Computed values

When Bi2Sn3Te6 (0001) (space group R-3m, no. 166) is calculated with r²SCAN+rVV10, the ionization energy is 4.84 eV.

We ran DFT-r2SCAN on sulvanite Cu3VS4 (100) (space group P-43m, no. 215) and found that its ionization energy is 4.55 eV.

When GaVO4 (111) (space group P2/c, no. 13) is calculated with DFT-r2SCAN, the ionization energy is 8.15 eV.

When the (100) surface of sulvanite-type Cu3VTe4 (space group P-43m) is calculated with r²SCAN+rVV10, the ionization energy is 4.40 eV.

We ran DFT-r2SCAN on Ca2MoO5 (001) (space group C2, no. 5) and found that its ionization energy is 5.46 eV.

When Ba2MgP2 (130) (space group Cmc21, no. 36) is calculated with r²SCAN+rVV10, the ionization energy is 3.17 eV.

When K2NaAlO3 (11-1) (space group C2/m, no. 12) is calculated with DFT-r2SCAN, the ionization energy is 3.51 eV.

When the (101) surface of strontianite (SrCO3) (space group Pnma) is calculated with DFT-r2SCAN, the ionization energy is 5.53 eV.

We ran r²SCAN+rVV10 on SrBi2O6 (0001) (space group P-31m, no. 162) and found that its ionization energy is 5.61 eV.

When thortveitite-type In2Si2O7 (110) is calculated with r²SCAN+rVV10, the ionization energy is 7.61 eV.

We ran DFT-r2SCAN on InAl(BO3)2 (10-14) (space group R-3, no. 148) and found that its ionization energy is 7.54 eV.

We ran r²SCAN+rVV10 on the (010) surface of NaCuS2 (space group Pnnm) and found that its ionization energy is 6.22 eV.

We ran DFT-PBEsol on Cd2Ge2Sb3N (10-1) (space group C2, no. 5) and found that its ionization energy is 4.30 eV.

When NbVO5 (100) (space group Pnma, no. 62) is calculated with DFT-r2SCAN, the ionization energy is 8.55 eV.

When Cd3Se2S (11-20) (space group P3m1, no. 156) is calculated with r²SCAN+rVV10, the ionization energy is 6.03 eV.

When AgZn2AlS4 (102) (space group I-42m, no. 121) is calculated with DFT-r2SCAN, the ionization energy is 6.07 eV.